Calculated properties

formula & system & theory & minimum bond length from adsorbed-species nitrogen to surface aluminum [Å] & max. C-C bond length (adsorbate) [Å] & maximum C–N bond distance in the adsorbate [Å] \\
\hline
iPr-amd adsorbed on Al/Cu-terminated η2-CuAl(001) (axes b < c < a) & iPr-amd: N,N'-diisopropylacetamidinate & rev-vdW-DF2 & 1.94 & 1.53 & 1.50 \\